Calculated properties

| Crystal | Symmetry | Case | Theory | Remark | Change in the rigid work of separation per Cu atom (from the pure crystal's) [eV] | Peak traction (in rigid separation) [GPa] | Relative change in the peak traction (from the pure crystal's) [%] |
|---|---|---|---|---|---|---|---|
| CoSi2 | Fm-3m | cleavage through a sheet of Cu on Co sites in the (111) plane, fluorite-type structure, 2.05 Cu per nm² or 1 per 4 primitive cells of the plane, neutral cell, cut between atomic planes 1.53 Å apart, with Si outermost on both sides | r2SCAN | not checked against measurements | -0.46 | 29.9 | -2.7 |